A neutral selenium-on-silicon antisite (Se(Si)) (next to 2 Se and 2 Si) in a sheet of Si2Se (cell size N_atoms = 24) was studied in optPBE-vdW (remark: doubtful), where its electron affinity equals 4.86 eV.
Within DFT (r2SCAN), a (001)-oriented surface of Sr4RhPt (space group C2/c, no. 15) (d_slab = 11.1 Å) is found to have a surface energy of 0.65 J/m2.
A neutral hydrogen interstitial defect (H(i)) in CuGa4AlO8 (space group F-43m, no. 216) (cell size N_atoms = 28) was studied in MVS (remark: doubtful: a missing or small moment may come from starting with too little spin, or none), where its density of states within about 0.4 eV of the Fermi level equals 0.261 states/eV per atom.
Within HSE06+D3(BJ), manganese at the bismuth position (Mn(Bi)) (site 2 of 3) in Bi2Te (space group P-3m1, no. 164) (substituted fraction x = 1/24) (remark: doubtful: the moment doesn't fit the electron count, so bands are partly filled on this k-mesh) is found to have a calculated gap between filled and empty levels of 0.000 eV, a net spin moment of the cell of 5.5 μB and a largest spin moment on one atom of 4.498 μB.
Within DFT (PBEsol), a neutral iodine monovacancy (V(I)) (site 3 of 3) in Zn3SbI3 (space group Pm, no. 6) (cell size N_atoms = 28) is found to have a mean outward shift of the defect site's first shell of neighbours of 0.486 Å and a largest shift of a host atom of 0.577 Å.
Within DFT (PBEsol), a (100)-oriented surface of Hf2ZrNbN4 (space group I-4m2, no. 119) (d_slab = 11.2 Å) is found to have a density of states within about 0.2 eV of the Fermi level of 0.348 states/eV per atom.
Within SevenNet-l3i5 (machine-learned potential), a (10-10)-oriented surface of La2Pd6Al (space group P-3m1, no. 164) (d_slab = 9.9 Å) is found to have a surface energy of 0.94 J/m2.
Within PET-OMat-S (machine-learned potential), BaGe7P12 (space group R-3, no. 148) is found to have a shear modulus (Hill average) of 28.74 GPa, a Young's modulus (Hill average) of 69.43 GPa, an elastic constant C11 of 89.48 GPa, an elastic constant C12 of 21.86 GPa, an elastic constant C13 of 17.02 GPa and an elastic constant C33 of 69.28 GPa.